Relaxed structures from a DFT study of a neutral Bi atom on Si's site in Br-covered Si(001)-2×1

They can include metastable forms and reference structures, such as a clean host or a free molecule. Learned potentials proposed many of the starting structures, and made any amorphous part.

A slab (BiBr16H32Si223), relaxed in r2SCAN+rVV10 with the first 64 atoms held:
272
Lattice="15.3748 0 0 0 15.3748 0 0 0 32.5" pbc="T T F"
H 1.133 1.922 6
H 2.711 1.922 6
H 4.977 1.922 6
H 6.554 1.922 6
H 8.82 1.922 6
H 10.398 1.922 6
H 12.664 1.922 6
H 14.242 1.922 6
H 1.133 5.766 6
H 2.711 5.766 6
H 4.977 5.766 6
H 6.554 5.766 6
H 8.82 5.766 6
H 10.398 5.766 6
H 12.664 5.766 6
H 14.242 5.766 6
H 1.133 9.609 6
H 2.711 9.609 6
H 4.977 9.609 6
H 6.554 9.609 6
H 8.82 9.609 6
H 10.398 9.609 6
H 12.664 9.609 6
H 14.242 9.609 6
H 1.133 13.453 6
H 2.711 13.453 6
H 4.977 13.453 6
H 6.554 13.453 6
H 8.82 13.453 6
H 10.398 13.453 6
H 12.664 13.453 6
H 14.242 13.453 6
Si 0 1.922 6.968
Si 3.844 1.922 6.968
Si 7.687 1.922 6.968
Si 11.531 1.922 6.968
Si 0 5.766 6.968
Si 3.844 5.766 6.968
Si 7.687 5.766 6.968
Si 11.531 5.766 6.968
Si 0 9.609 6.968
Si 3.844 9.609 6.968
Si 7.687 9.609 6.968
Si 11.531 9.609 6.968
Si 0 13.453 6.968
Si 3.844 13.453 6.968
Si 7.687 13.453 6.968
Si 11.531 13.453 6.968
Si 0 0 8.327
Si 3.844 0 8.327
Si 7.687 0 8.327
Si 11.531 0 8.327
Si 0 3.844 8.327
Si 3.844 3.844 8.327
Si 7.687 3.844 8.327
Si 11.531 3.844 8.327
Si 0 7.687 8.327
Si 3.844 7.687 8.327
Si 7.687 7.687 8.327
Si 11.531 7.687 8.327
Si 0 11.531 8.327
Si 3.844 11.531 8.327
Si 7.687 11.531 8.327
Si 11.531 11.531 8.327
Si 5.766 -0.002 9.688
Si 1.921 3.843 9.682
Si 5.766 3.843 9.687
Si 9.609 3.842 9.682
Si 13.454 3.843 9.687
Si 1.921 7.688 9.682
Si 5.765 7.689 9.688
Si 9.609 7.689 9.682
Si 13.454 7.688 9.687
Si 1.92 11.536 9.68
Si 5.766 11.533 9.688
Si 9.609 11.533 9.682
Si 13.455 11.535 9.685
Si 1.92 15.371 9.679
Si 9.609 15.373 9.682
Si 13.455 15.37 9.685
Si 1.915 1.916 11.032
Si 5.765 1.92 11.048
Si 9.611 1.92 11.038
Si 13.461 1.916 11.042
Si 1.919 5.766 11.039
Si 5.763 5.766 11.047
Si 9.612 5.765 11.037
Si 13.456 5.766 11.048
Si 1.914 9.616 11.032
Si 5.764 9.612 11.049
Si 9.609 9.612 11.038
Si 13.46 9.615 11.042
Si 1.921 13.453 11.043
Si 9.609 13.453 11.043
Si 5.765 13.454 11.053
Si 13.453 13.453 11.053
Si 0.007 1.919 12.406
Si 3.829 1.907 12.39
Si 7.695 1.918 12.404
Si 11.536 1.906 12.39
Si 0.006 5.766 12.409
Si 3.835 5.766 12.403
Si 7.693 5.766 12.399
Si 11.528 5.766 12.402
Si 0.006 9.613 12.406
Si 3.826 9.625 12.391
Si 7.692 9.614 12.405
Si 11.534 9.624 12.389
Si 0.006 13.454 12.408
Si 3.837 13.454 12.408
Si 7.693 13.453 12.409
Si 11.525 13.452 12.408
Si 3.812 3.827 13.742
Si 11.545 3.827 13.74
Si 3.81 7.704 13.742
Si 11.544 7.704 13.741
Si 0.01 0 13.769
Si 3.831 0 13.769
Si 7.697 0.001 13.771
Si 0.011 3.841 13.766
Si 7.698 3.845 13.759
Si 0.009 7.691 13.766
Si 7.696 7.687 13.759
Si 0.009 11.533 13.769
Si 3.83 11.534 13.769
Si 7.696 11.532 13.771
Si 11.523 11.532 13.769
Si 11.525 15.372 13.768
Si 5.764 -0.001 15.111
Si 5.744 3.805 15.068
Si 9.633 3.802 15.106
Si 13.457 3.839 15.109
Si 5.742 7.73 15.067
Si 9.632 7.727 15.108
Si 13.456 7.693 15.11
Si 5.762 11.535 15.11
Si 9.609 11.533 15.15
Si 13.453 11.533 15.111
Si 9.611 15.371 15.149
Si 13.455 15.373 15.111
Si 1.921 -0.001 15.153
Si 1.92 3.841 15.152
Si 1.918 7.693 15.152
Si 1.92 11.535 15.153
Si 5.545 5.769 16.31
Si 9.827 5.763 16.364
Si 1.918 1.921 16.524
Si 5.755 1.916 16.471
Si 9.617 1.915 16.525
Si 13.457 1.919 16.465
Si 1.897 5.766 16.519
Si 13.479 5.766 16.458
Si 1.916 9.614 16.524
Si 5.754 9.616 16.47
Si 9.616 9.616 16.526
Si 13.456 9.612 16.465
Si 1.92 13.454 16.526
Si 5.763 13.455 16.469
Si 9.611 13.452 16.524
Si 13.454 13.454 16.467
Si 7.656 1.867 17.849
Si 7.654 9.664 17.849
Si 3.866 1.917 17.861
Si 11.568 1.915 17.856
Si 15.343 1.919 17.86
Si 3.821 5.77 17.873
Bi 7.655 5.765 17.859
Si 11.618 5.767 17.87
Si 15.344 5.765 17.867
Si 3.865 9.62 17.861
Si 11.567 9.619 17.857
Si 15.342 9.612 17.861
Si 3.872 13.456 17.859
Si 7.657 13.452 17.854
Si 11.563 13.454 17.856
Si 15.343 13.453 17.859
Si 3.885 -0.001 19.225
Si 3.883 3.837 19.221
Si 11.582 3.835 19.217
Si 15.33 3.84 19.222
Si 3.882 7.701 19.223
Si 11.582 7.7 19.217
Si 15.327 7.691 19.222
Si 3.884 11.539 19.225
Si 11.575 11.537 19.221
Si 15.327 11.533 19.222
Si 7.641 11.556 19.233
Si 7.641 15.349 19.233
Si 11.577 15.372 19.221
Si 15.328 15.373 19.222
Si 7.643 3.626 19.382
Si 7.638 7.905 19.383
Si 1.919 0 20.492
Si 1.919 3.843 20.494
Si 9.649 3.821 20.535
Si 1.917 7.693 20.495
Si 9.647 7.711 20.535
Si 1.917 11.536 20.492
Si 9.613 11.535 20.494
Si 9.614 15.371 20.494
Si 5.759 -0.001 20.68
Si 13.451 -0.001 20.673
Si 5.723 3.821 20.724
Si 13.453 3.841 20.676
Si 5.721 7.716 20.726
Si 13.452 7.691 20.675
Si 5.757 11.538 20.68
Si 13.45 11.533 20.673
Si 1.923 1.92 21.824
Si 1.92 5.768 21.819
Si 9.605 5.765 21.831
Si 1.92 9.617 21.824
Si 1.917 13.455 21.825
Si 9.611 13.453 21.829
Si 9.63 1.898 21.853
Si 9.63 9.633 21.853
Si 5.747 1.899 22.106
Si 13.453 1.919 22.072
Si 5.763 5.768 22.087
Si 13.449 5.766 22.066
Si 5.746 9.637 22.107
Si 13.451 9.614 22.072
Si 5.757 13.455 22.08
Si 13.444 13.454 22.07
Si 0.095 1.925 23.31
Si 3.73 1.911 23.337
Si 7.784 1.92 23.32
Si 11.45 1.908 23.341
Si 0.092 5.77 23.308
Si 3.738 5.768 23.319
Si 7.783 5.768 23.323
Si 11.436 5.764 23.318
Si 0.093 9.616 23.31
Si 3.728 9.624 23.336
Si 7.784 9.617 23.32
Si 11.451 9.621 23.342
Si 0.085 13.457 23.309
Si 3.736 13.454 23.324
Si 7.782 13.456 23.314
Si 11.434 13.452 23.324
Si 0.698 0 24.525
Si 8.401 -0.001 24.532
Si 0.708 3.848 24.521
Si 3.119 3.845 24.531
Si 8.403 3.842 24.529
Si 10.817 3.84 24.53
Si 0.706 7.692 24.521
Si 3.118 7.691 24.53
Si 8.403 7.694 24.528
Si 10.817 7.688 24.53
Si 0.695 11.539 24.527
Si 3.104 11.542 24.543
Si 8.401 11.537 24.533
Si 10.815 11.537 24.548
Si 3.106 15.367 24.542
Si 10.816 15.367 24.547
Br 7.648 0.002 26.622
Br 15.32 0.008 26.614
Br 3.85 3.847 26.629
Br 7.665 3.849 26.624
Br 11.541 3.843 26.629
Br 15.343 3.851 26.615
Br 3.85 7.684 26.627
Br 7.665 7.692 26.622
Br 11.539 7.679 26.63
Br 15.342 7.693 26.616
Br 3.83 11.534 26.642
Br 7.646 11.538 26.621
Br 15.317 11.538 26.616
Br 3.833 15.37 26.641
Br 11.523 11.54 26.652
Br 11.525 15.358 26.652

A slab (BiBr16H32Si223), relaxed in r2SCAN+rVV10 with the first 64 atoms held:
272
Lattice="15.3748 0 0 0 15.3748 0 0 0 32.5" pbc="T T F"
H 1.133 1.922 6
H 2.711 1.922 6
H 4.977 1.922 6
H 6.554 1.922 6
H 8.82 1.922 6
H 10.398 1.922 6
H 12.664 1.922 6
H 14.242 1.922 6
H 1.133 5.766 6
H 2.711 5.766 6
H 4.977 5.766 6
H 6.554 5.766 6
H 8.82 5.766 6
H 10.398 5.766 6
H 12.664 5.766 6
H 14.242 5.766 6
H 1.133 9.609 6
H 2.711 9.609 6
H 4.977 9.609 6
H 6.554 9.609 6
H 8.82 9.609 6
H 10.398 9.609 6
H 12.664 9.609 6
H 14.242 9.609 6
H 1.133 13.453 6
H 2.711 13.453 6
H 4.977 13.453 6
H 6.554 13.453 6
H 8.82 13.453 6
H 10.398 13.453 6
H 12.664 13.453 6
H 14.242 13.453 6
Si 0 1.922 6.968
Si 3.844 1.922 6.968
Si 7.687 1.922 6.968
Si 11.531 1.922 6.968
Si 0 5.766 6.968
Si 3.844 5.766 6.968
Si 7.687 5.766 6.968
Si 11.531 5.766 6.968
Si 0 9.609 6.968
Si 3.844 9.609 6.968
Si 7.687 9.609 6.968
Si 11.531 9.609 6.968
Si 0 13.453 6.968
Si 3.844 13.453 6.968
Si 7.687 13.453 6.968
Si 11.531 13.453 6.968
Si 0 0 8.327
Si 3.844 0 8.327
Si 7.687 0 8.327
Si 11.531 0 8.327
Si 0 3.844 8.327
Si 3.844 3.844 8.327
Si 7.687 3.844 8.327
Si 11.531 3.844 8.327
Si 0 7.687 8.327
Si 3.844 7.687 8.327
Si 7.687 7.687 8.327
Si 11.531 7.687 8.327
Si 0 11.531 8.327
Si 3.844 11.531 8.327
Si 7.687 11.531 8.327
Si 11.531 11.531 8.327
Si 1.922 0 9.684
Si 5.764 0.001 9.689
Si 9.61 -0.001 9.684
Si 13.453 0 9.69
Si 1.922 3.843 9.686
Si 5.758 3.825 9.677
Si 9.617 3.823 9.671
Si 13.453 3.842 9.691
Si 1.922 7.688 9.687
Si 5.767 7.689 9.687
Si 9.608 7.686 9.682
Si 13.452 7.687 9.693
Si 1.922 11.533 9.685
Si 13.453 11.531 9.692
Si 5.758 11.552 9.676
Si 9.617 11.55 9.672
Si 1.92 1.921 11.045
Si 5.729 5.747 11.024
Si 9.648 5.745 11.012
Si 1.919 5.765 11.046
Si 1.918 9.611 11.045
Si 5.727 9.63 11.021
Si 9.645 9.628 11.014
Si 1.92 13.455 11.045
Si 5.763 1.917 11.061
Si 9.613 1.916 11.051
Si 13.455 1.92 11.056
Si 13.457 5.764 11.056
Si 13.455 9.609 11.057
Si 5.763 13.459 11.061
Si 9.612 13.458 11.051
Si 13.455 13.454 11.056
Si 7.695 5.554 12.27
Si 7.689 9.822 12.269
Si 0.006 1.921 12.414
Si 3.835 1.918 12.414
Si 7.694 1.897 12.414
Si 11.53 1.917 12.415
Si 0.008 5.764 12.417
Si 3.828 5.757 12.42
Si 11.532 5.757 12.42
Si 0.005 9.611 12.417
Si 3.829 9.618 12.419
Si 11.533 9.616 12.421
Si 0.007 13.454 12.414
Si 3.833 13.457 12.414
Si 7.694 13.478 12.414
Si 11.528 13.456 12.415
Si 0.01 0 13.777
Si 3.832 0 13.78
Si 7.698 0 13.79
Si 11.524 -0.001 13.78
Si 0.011 3.841 13.777
Si 3.827 3.836 13.779
Si 7.699 3.79 13.795
Si 11.529 3.836 13.78
Si 0.011 7.687 13.774
Si 3.778 7.688 13.769
Bi 7.703 7.688 13.798
Si 11.576 7.686 13.772
Si 0.01 11.533 13.777
Si 3.827 11.539 13.78
Si 11.529 11.538 13.78
Si 7.697 11.585 13.795
Si 5.761 0.002 15.124
Si 13.455 0 15.122
Si 5.756 3.837 15.122
Si 13.459 3.84 15.124
Si 13.479 7.688 15.133
Si 5.756 11.537 15.123
Si 13.458 11.533 15.124
Si 1.921 0 15.162
Si 1.918 3.842 15.165
Si 9.62 3.838 15.165
Si 1.898 7.687 15.174
Si 1.917 11.535 15.165
Si 9.62 11.537 15.164
Si 9.615 15.373 15.165
Si 5.543 7.691 15.288
Si 9.839 7.683 15.336
Si 1.921 1.92 16.536
Si 5.763 1.92 16.481
Si 9.614 1.918 16.541
Si 13.456 1.919 16.477
Si 5.743 5.725 16.524
Si 1.92 5.76 16.539
Si 13.458 5.76 16.48
Si 1.919 9.615 16.539
Si 13.457 9.614 16.48
Si 5.741 9.653 16.526
Si 1.92 13.456 16.535
Si 5.762 13.456 16.482
Si 9.613 13.455 16.54
Si 13.455 13.454 16.478
Si 9.637 5.721 16.588
Si 9.636 9.65 16.586
Si 3.871 1.922 17.872
Si 7.658 1.921 17.867
Si 11.569 1.919 17.871
Si 15.345 1.92 17.87
Si 3.852 5.748 17.9
Si 11.59 5.747 17.901
Si 7.659 5.764 17.88
Si 15.346 5.76 17.873
Si 3.851 9.628 17.901
Si 7.657 9.608 17.88
Si 11.589 9.628 17.9
Si 15.345 9.613 17.873
Si 3.87 13.456 17.872
Si 7.657 13.451 17.867
Si 11.567 13.454 17.871
Si 15.345 13.453 17.87
Si 3.887 0.001 19.233
Si 7.643 -0.001 19.229
Si 11.58 0 19.233
Si 15.33 -0.001 19.232
Si 7.645 3.837 19.235
Si 15.331 3.838 19.235
Si 3.887 7.688 19.238
Si 7.643 7.686 19.239
Si 11.583 7.688 19.238
Si 15.331 7.686 19.23
Si 7.642 11.535 19.235
Si 15.33 11.535 19.235
Si 3.879 3.828 19.253
Si 11.592 3.827 19.253
Si 3.877 11.549 19.253
Si 11.59 11.548 19.253
Si 1.92 0 20.501
Si 9.61 -0.001 20.495
Si 1.914 3.835 20.514
Si 9.613 3.84 20.501
Si 1.919 7.687 20.503
Si 9.614 7.687 20.501
Si 1.913 11.54 20.514
Si 9.611 11.534 20.501
Si 5.766 0 20.681
Si 13.456 -0.001 20.686
Si 5.767 3.84 20.688
Si 13.465 3.834 20.698
Si 5.764 7.687 20.687
Si 13.459 7.687 20.688
Si 5.766 11.534 20.687
Si 13.464 11.538 20.698
Si 1.917 1.915 21.839
Si 9.61 1.918 21.828
Si 1.92 5.765 21.831
Si 9.611 5.763 21.826
Si 1.92 9.61 21.831
Si 9.611 9.61 21.826
Si 1.916 13.461 21.839
Si 9.609 13.455 21.828
Si 5.768 1.919 22.08
Si 13.46 1.915 22.088
Si 5.767 5.764 22.079
Si 13.457 5.764 22.081
Si 5.767 9.611 22.078
Si 13.458 9.61 22.082
Si 5.767 13.456 22.08
Si 13.46 13.459 22.088
Si 0.098 1.916 23.335
Si 3.749 1.919 23.32
Si 7.786 1.92 23.319
Si 11.436 1.918 23.317
Si 0.098 5.767 23.324
Si 3.748 5.764 23.318
Si 7.786 5.765 23.316
Si 11.437 5.764 23.316
Si 0.099 9.61 23.325
Si 3.748 9.609 23.318
Si 7.786 9.61 23.316
Si 11.436 9.608 23.316
Si 0.098 13.461 23.335
Si 3.749 13.454 23.32
Si 7.785 13.456 23.319
Si 11.436 13.453 23.317
Si 3.135 -0.001 24.537
Si 8.407 0 24.533
Si 0.718 3.844 24.534
Si 3.131 3.842 24.529
Si 8.405 3.843 24.527
Si 10.818 3.841 24.526
Si 0.719 7.688 24.534
Si 3.132 7.686 24.529
Si 8.405 7.688 24.526
Si 10.817 7.686 24.526
Si 0.718 11.532 24.534
Si 3.131 11.531 24.529
Si 8.404 11.532 24.527
Si 10.817 11.53 24.526
Si 10.819 15.373 24.53
Si 0.723 0.001 24.551
Br 3.882 -0.001 26.629
Br 7.68 0.002 26.631
Br 3.866 3.842 26.625
Br 7.672 3.845 26.623
Br 11.553 3.841 26.622
Br 15.363 3.849 26.632
Br 3.87 7.686 26.624
Br 7.673 7.688 26.623
Br 11.554 7.685 26.621
Br 15.365 7.69 26.632
Br 3.867 11.529 26.625
Br 7.672 11.533 26.624
Br 11.553 11.528 26.622
Br 15.364 11.531 26.632
Br 11.563 15.371 26.622
Br 0.002 0.002 26.652

A slab (BiBr15H32Si223), relaxed in r2SCAN+rVV10 with the first 64 atoms held:
271
Lattice="15.3748 0 0 0 15.3748 0 0 0 32.5" pbc="T T F"
H 1.133 1.922 6
H 2.711 1.922 6
H 4.977 1.922 6
H 6.554 1.922 6
H 8.82 1.922 6
H 10.398 1.922 6
H 12.664 1.922 6
H 14.242 1.922 6
H 1.133 5.766 6
H 2.711 5.766 6
H 4.977 5.766 6
H 6.554 5.766 6
H 8.82 5.766 6
H 10.398 5.766 6
H 12.664 5.766 6
H 14.242 5.766 6
H 1.133 9.609 6
H 2.711 9.609 6
H 4.977 9.609 6
H 6.554 9.609 6
H 8.82 9.609 6
H 10.398 9.609 6
H 12.664 9.609 6
H 14.242 9.609 6
H 1.133 13.453 6
H 2.711 13.453 6
H 4.977 13.453 6
H 6.554 13.453 6
H 8.82 13.453 6
H 10.398 13.453 6
H 12.664 13.453 6
H 14.242 13.453 6
Si 0 1.922 6.968
Si 3.844 1.922 6.968
Si 7.687 1.922 6.968
Si 11.531 1.922 6.968
Si 0 5.766 6.968
Si 3.844 5.766 6.968
Si 7.687 5.766 6.968
Si 11.531 5.766 6.968
Si 0 9.609 6.968
Si 3.844 9.609 6.968
Si 7.687 9.609 6.968
Si 11.531 9.609 6.968
Si 0 13.453 6.968
Si 3.844 13.453 6.968
Si 7.687 13.453 6.968
Si 11.531 13.453 6.968
Si 0 0 8.327
Si 3.844 0 8.327
Si 7.687 0 8.327
Si 11.531 0 8.327
Si 0 3.844 8.327
Si 3.844 3.844 8.327
Si 7.687 3.844 8.327
Si 11.531 3.844 8.327
Si 0 7.687 8.327
Si 3.844 7.687 8.327
Si 7.687 7.687 8.327
Si 11.531 7.687 8.327
Si 0 11.531 8.327
Si 3.844 11.531 8.327
Si 7.687 11.531 8.327
Si 11.531 11.531 8.327
Si 1.922 0 9.681
Si 5.766 0 9.687
Si 9.609 0 9.681
Si 13.453 0 9.687
Si 1.922 3.844 9.681
Si 5.766 3.844 9.688
Si 9.609 3.844 9.681
Si 13.453 3.844 9.687
Si 1.922 7.687 9.681
Si 5.766 7.687 9.687
Si 9.609 7.687 9.681
Si 13.453 7.687 9.687
Si 1.922 11.531 9.681
Si 5.766 11.531 9.688
Si 9.609 11.531 9.681
Si 13.453 11.531 9.687
Si 1.922 1.922 11.037
Si 5.766 1.922 11.049
Si 9.609 1.922 11.037
Si 13.453 1.922 11.047
Si 1.922 5.766 11.037
Si 5.766 5.766 11.049
Si 9.609 5.766 11.037
Si 13.453 5.766 11.048
Si 1.922 9.609 11.037
Si 5.766 9.609 11.049
Si 9.609 9.609 11.037
Si 13.453 9.609 11.048
Si 1.922 13.453 11.037
Si 5.766 13.453 11.049
Si 9.609 13.453 11.037
Si 13.453 13.453 11.047
Si 0.006 1.921 12.401
Si 3.837 1.922 12.401
Si 7.695 1.921 12.402
Si 11.525 1.922 12.4
Si 0.006 5.765 12.401
Si 3.837 5.766 12.402
Si 7.694 5.765 12.402
Si 11.525 5.766 12.401
Si 0.006 9.609 12.401
Si 3.837 9.61 12.402
Si 7.694 9.609 12.402
Si 11.525 9.61 12.401
Si 0.006 13.453 12.401
Si 3.837 13.454 12.401
Si 7.694 13.453 12.402
Si 11.525 13.453 12.4
Si 0.009 0 13.76
Si 3.834 0 13.761
Si 7.699 0 13.762
Si 11.522 0 13.759
Si 0.009 3.843 13.76
Si 3.833 3.844 13.76
Si 7.698 3.843 13.761
Si 11.522 3.844 13.76
Si 0.009 7.687 13.76
Si 3.834 7.688 13.761
Si 7.698 7.687 13.761
Si 11.522 7.688 13.76
Si 0.009 11.531 13.76
Si 3.833 11.532 13.76
Si 7.698 11.531 13.761
Si 11.521 11.532 13.76
Si 1.92 0 15.139
Si 5.766 0 15.099
Si 9.613 0 15.141
Si 13.452 0 15.099
Si 1.921 3.844 15.14
Si 5.766 3.843 15.098
Si 9.611 3.844 15.141
Si 13.453 3.843 15.099
Si 1.921 7.687 15.14
Si 5.766 7.687 15.098
Si 9.611 7.687 15.141
Si 13.452 7.687 15.099
Si 1.921 11.531 15.14
Si 5.765 11.532 15.098
Si 9.611 11.531 15.141
Si 13.453 11.532 15.099
Si 5.766 1.922 16.45
Si 5.766 5.765 16.448
Si 13.453 5.764 16.449
Si 5.766 9.61 16.448
Si 13.453 9.61 16.449
Si 5.766 13.453 16.45
Si 1.919 1.921 16.507
Si 9.613 1.922 16.509
Si 13.451 1.921 16.45
Si 1.92 5.765 16.508
Si 9.612 5.765 16.509
Si 1.92 9.61 16.508
Si 9.612 9.61 16.508
Si 1.919 13.453 16.507
Si 9.613 13.453 16.509
Si 13.451 13.453 16.45
Si 3.872 1.922 17.835
Si 7.66 1.921 17.835
Si 11.564 1.924 17.844
Si 15.341 1.921 17.838
Si 3.874 5.765 17.835
Si 7.657 5.765 17.835
Si 11.564 5.764 17.84
Si 15.342 5.766 17.838
Si 3.874 9.61 17.835
Si 7.657 9.61 17.835
Si 11.564 9.611 17.84
Si 15.342 9.609 17.838
Si 3.872 13.453 17.835
Si 7.66 13.454 17.835
Si 11.564 13.451 17.844
Si 15.342 13.454 17.838
Si 3.886 0 19.193
Si 7.642 0 19.197
Si 11.574 0 19.201
Si 15.327 0 19.198
Si 3.886 3.842 19.194
Si 7.65 3.842 19.193
Si 11.579 3.846 19.207
Si 15.326 3.843 19.197
Si 3.888 7.687 19.193
Si 7.643 7.687 19.191
Si 11.582 7.687 19.195
Si 15.327 7.687 19.199
Si 3.886 11.532 19.194
Si 7.65 11.533 19.193
Si 11.578 11.529 19.207
Si 15.326 11.532 19.197
Si 1.92 0 20.461
Si 9.606 0 20.467
Si 1.918 3.844 20.46
Si 9.61 3.851 20.471
Si 1.922 7.687 20.459
Si 9.614 7.687 20.451
Si 1.918 11.531 20.46
Si 9.61 11.524 20.471
Si 5.761 0 20.642
Si 13.45 0 20.649
Si 5.77 3.836 20.633
Si 5.765 7.687 20.638
Si 5.77 11.539 20.633
Si 13.457 3.849 20.657
Si 13.453 7.687 20.653
Si 13.457 11.525 20.657
Si 1.919 1.922 21.788
Si 9.605 1.924 21.794
Si 1.916 5.766 21.787
Si 9.609 5.782 21.791
Si 1.916 9.608 21.787
Si 9.609 9.593 21.791
Si 1.919 13.453 21.788
Si 9.605 13.451 21.794
Si 5.762 1.92 22.036
Si 13.451 1.922 22.043
Si 5.776 5.755 22.018
Si 5.776 9.62 22.018
Si 5.762 13.455 22.035
Si 13.45 13.453 22.043
Si 13.457 5.773 22.057
Si 13.457 9.602 22.057
Si 3.76 5.749 23.248
Si 3.76 9.626 23.248
Si 0.095 1.92 23.279
Si 3.745 1.923 23.277
Si 7.775 1.907 23.284
Si 11.432 1.923 23.283
Si 0.107 5.781 23.303
Si 7.785 5.761 23.258
Si 11.425 5.771 23.283
Si 0.107 9.594 23.303
Si 7.785 9.614 23.258
Si 11.426 9.604 23.283
Si 0.095 13.454 23.279
Si 3.745 13.452 23.278
Si 7.774 13.468 23.283
Si 11.432 13.452 23.283
Si 3.21 7.687 24.441
Si 0.717 0 24.491
Si 3.129 0 24.486
Si 8.405 0 24.496
Si 10.817 0 24.492
Si 0.712 3.843 24.487
Si 3.124 3.846 24.487
Si 8.387 3.841 24.453
Si 10.799 3.844 24.485
Si 0.795 7.687 24.527
Si 10.885 7.687 24.535
Si 0.712 11.532 24.487
Si 3.124 11.529 24.487
Si 8.387 11.533 24.453
Si 10.799 11.53 24.485
Bi 8.186 7.688 25.102
Br 4.181 7.688 26.455
Br 11.972 7.687 26.487
Br 3.872 0.001 26.58
Br 7.679 0 26.597
Br 11.561 0 26.585
Br 15.369 0 26.591
Br 15.323 3.844 26.573
Br 3.833 3.854 26.593
Br 11.49 3.858 26.598
Br 7.636 3.98 26.553
Br 7.635 11.394 26.552
Br 3.832 11.521 26.593
Br 11.49 11.517 26.598
Br 15.322 11.531 26.573
Br 0.268 7.687 26.686
